{"formula": "Cs2Sr2PBi", "sg": "P4mm, tetragonal", "xc": "DFT-PBEsol", "electron band mass [m_e]": 0.19}